The (110) surface of SrH4N2 [I41/amd] (9.6 Å film) was studied in HSE06 hybrid DFT, where its computed band gap E_g equals 3.63 eV. A (010) film of AuAsTe (about 8 Å thick (on the ordered crystal's own axes), with P for the outermost As) was studied in HSE06 hybrid DFT, where its computed band gap E_g equals 0.00 eV. Within HSE06 hybrid DFT, tetragonal CuNb₂Ti(110) [P4mm] (9.2 Å slab) is found to have a computed band gap E_g of 0.00 eV. monoclinic S₅SeW₃ [Cm] was studied in HSE06+D3(BJ), where its computed band gap E_g equals 1.52 eV. Within HSE06 hybrid DFT, tetragonal AuGaZn₄ [P4/mmm] is found to have a computed band gap E_g of 0.00 eV. Within HSE06 hybrid DFT, orthorhombic AuCu₂Zn(110) [Pmmm] (8.7 Å slab) is found to have a computed band gap E_g of 0.00 eV. Within HSEsol, orthorhombic In₆Rh₅(001) [Immm] (6.8 Å slab) is found to have a computed band gap E_g of 0.00 eV. Within vdW-DF3-opt2, monoclinic Pb₄Se₅Sr₂Te [C2/m] is found to have a computed band gap E_g of 0.98 eV. Within HSE06 hybrid DFT, monoclinic Au₂NiSn₄(001) [C2/m] (11.5 Å slab) is found to have a computed band gap E_g of 0.00 eV. Within HSE06 hybrid DFT, rhombohedral F₆KRh(11-20) [R-3m] (3.8 Å slab) is found to have a computed band gap E_g of 1.99 eV. Within HISS, orthorhombic FeNi₃ [Fmmm] is found to have a computed band gap E_g of 0.00 eV. Within DD-r²SCANH, tetragonal BGaN₂ [P-4m2] is found to have a computed band gap E_g of 4.95 eV. Within HSE06 hybrid DFT, a (110) film of TiNiCuAl (about 8 Å thick, with Pt for the outermost Al) is found to have a computed band gap E_g of 0.00 eV. tetragonal CuGa₄Y₅(101) [P4/mmm] (6.8 Å slab) was studied in HSE06 hybrid DFT, where its computed band gap E_g equals 0.00 eV. Within DFT (PBEsol), monoclinic Mo₇N₈W [C2/m] is found to have a computed band gap E_g of 0.00 eV. tetragonal NbSbZr(001) [I4/mmm] (22.3 Å slab) was studied in r2SCAN meta-GGA, where its computed band gap E_g equals 0.00 eV.